We ran r²SCAN+rVV10 on hexagonal BaAg$_{5}$ (space group P6/mmm) and found that its magnetic moment is 0.00 μB per atom.

When monoclinic Cu$_{2}$HgGeTe$_{2}$Se$_{2}$ (space group C2) is calculated with HSEsol, the magnetic moment is 0.00 μB per atom.

We ran r²SCANh on Sr15RhGe16O48 (space group Fmm2) (remark: the magnetic order is undecided) and found that its magnetic moment is 0.04 μB per atom.

We ran r²SCAN on Ruddlesden-Popper Sr$_{3}$Fe$_{2}$O$_{7}$ (remark: the magnetic order is undecided) and found that its magnetic moment is 0.00 μB per atom.

We ran r²SCAN+U on tetragonal GdVO$_{4}$ (gadolinium vanadate) (space group I4$_{1}$/amd) and found that its magnetic moment is 0.00 μB per atom.

We ran PBEsol on Y5Al2O2 (space group Imma) and found that its magnetic moment is 0.00 μB per atom.

When tetragonal NdMn$_{2}$Si$_{2}$ (space group I4/mmm) is calculated with r²SCAN (remark: 4f moments left out), the magnetic moment is 0.00 μB per atom. Measurements on it find a saturation moment per atom of 1.03 μB (ThCr2Si2 type, powder, 4.2 K, at 20 kOe, Faraday method).

We ran r²SCAN+rVV10 on CaAuIn (space group Pnma) and found that its magnetic moment is 0.00 μB per atom.

We ran r²SCAN on hexagonal LaMoGe$_{3}$ (space group P6$_{3}$/mmc) and found that its magnetic moment is 0.00 μB per atom.

When monoclinic PdGa$_{8}$Ge$_{3}$Br$_{32}$ (space group C2/m) is calculated with rev-vdW-DF2, the magnetic moment is 0.05 μB per atom.

We ran r²SCAN on UHfN2 (space group I41/amd) (remark: the magnetic order is undecided) and found that its magnetic moment is 0.44 μB per atom.

When L10-ordered MnGa is calculated with r²SCAN, the magnetic moment is 0.00 μB per atom.